Simulation summary

Formula	Space group	System	Theory	Remark	Result
Ba2 Cr2 O8 Sr1	R3m	neutral missing chromium atom (site 1 of 2), 26-atom supercell	DFT-PBEsol	-	density of electronic states g(E) within roughly 0.4 eV on either side of the Fermi level 0.512 states/eV per atom; spin polarization near EF 7.05 %; total magnetization of the cell 4.281 μ_B; largest on-site spin moment 0.895 μ_B
Ga9 Sr1 Zn3	C2/m	gallium-site silicon (site 1 of 5), 5.56% Si-doped	DFT-PBEsol	-	density of electronic states g(E) within roughly 0.4 eV on either side of the Fermi level 0.342 states/eV per atom
Mn4 Nb1 Ti3	Pmmm	manganese-site cadmium (next to 4 Nb and 4 Ti), 6.25% Cd-doped	DFT-PBEsol	doubtful: the average over energy may be far from the value at the Fermi level itself, and can even change the other way	density of electronic states g(E) within roughly 0.4 eV on either side of the Fermi level 0.953 states/eV per atom
Y8AsP3Te4	R-3m	-	HSE12s	-	density of electronic states g(E) within roughly 0.4 eV on either side of the Fermi level 0.317 states/eV per atom
ZrAgZnSn	Pmmm	Ge substituting for Sn, 1 in 8	DFT (LDA)	-	density of electronic states g(E) within roughly 0.4 eV on either side of the Fermi level 0.364 states/eV per atom
Zr3NbC4	Cmmm	-	DFT-HSE06	-	density of electronic states g(E) within roughly 0.4 eV on either side of the Fermi level 0.189 states/eV per atom
Al3 Nb1 Ru6 Ti2	P-3m1	niobium-site manganese, 1 of 4 replaced	DFT-HSE06	-	density of electronic states g(E) within roughly 0.4 eV on either side of the Fermi level 0.507 states/eV per atom; spin polarization near EF 1.20 %; largest on-site spin moment 3.788 μ_B
Bi1 C2 Pb3 Sc8	Amm2	-	DFT-PBEsol	doubtful: it relaxed to a cell whose proportions differ from the given one's by over 8%	density of electronic states g(E) within roughly 0.4 eV on either side of the Fermi level 0.512 states/eV per atom; enthalpy of mixing ΔH_mix from the I4/mmm end members Sc4CPb2 and Sc4CBi2 -5.313 meV/atom
ordered W0.5Mo0.5Pt	P4/mmm	neutral missing platinum atom, 32-atom supercell	DFT-r2SCAN	doubtful: the average over energy may be far from the value at the Fermi level itself, and can even change the other way	density of electronic states g(E) within roughly 0.4 eV on either side of the Fermi level 0.698 states/eV per atom
Ag1 Cl6 Pd1 Tl2	Fm-3m	-	r2SCAN+rVV10	-	density of electronic states g(E) within roughly 0.4 eV on either side of the Fermi level 0.247 states/eV per atom
As2 Ba1 Sb1	C2/m	-	vdW-DF3-opt2	-	density of electronic states g(E) within roughly 0.4 eV on either side of the Fermi level 0.189 states/eV per atom
Au4InSb	P2/c	neutral In-on-Au antisite (site 2 of 2), 24-atom cell	HSEsol	-	density of electronic states g(E) within roughly 0.4 eV on either side of the Fermi level 0.300 states/eV per atom
TaRh6Pt5	Cmmm	neutral Ta-on-Pt antisite (site 2 of 3), 36-atom cell	DFT-r2SCAN	-	density of electronic states g(E) within roughly 0.4 eV on either side of the Fermi level 0.989 states/eV per atom
famatinite Cu3SbS4	I-42m	antimony-site gallium, 1 of 4 replaced	r2SCAN+D3(BJ)-ATM+SOC	-	density of electronic states g(E) within roughly 0.4 eV on either side of the Fermi level 0.372 states/eV per atom
Ag1 Ga1 Pd1 Pt1	P4mm	gallium-site tin, 1 of 8 replaced	DFT-r2SCAN	-	density of electronic states g(E) within roughly 0.4 eV on either side of the Fermi level 0.264 states/eV per atom
Au5 Pd5 Sc2	C2/m	neutral missing gold atom (next to 2 Au, 8 Pd and 2 Sc), 36-atom supercell	DFT-PBEsol	-	density of electronic states g(E) within roughly 0.4 eV on either side of the Fermi level 0.340 states/eV per atom